Calculated properties

diamond cubic Si (Fd-3m), As on Si's site next to interstitial Cl, charge 0, Cs symmetry by r²SCAN -> d(Cl–Si) at the defect (64-atom host supercell, 1 k-point) 2.061 angstrom, total spin moment m<sub>spin</sub> 0 Bohr magnetons
bare NiAl(110), Cl atom (in C2H6ClSi; bonded to Si, and to Al of the surface) of reacted SiMe2Cl2 (split into C2H6ClSi (on Al and Ni) and Cl (on Al and Ni)), coverage 1.08 per nm² by r2SCAN+rVV10 (remark: other products may be lower) -> d(Cl–Si) 2.24 angstrom, length of the Cl-Al bond to the substrate 2.46 angstrom, vertical offset Δz from the highest non-H atom of the pre-adsorption surface 2.6 angstrom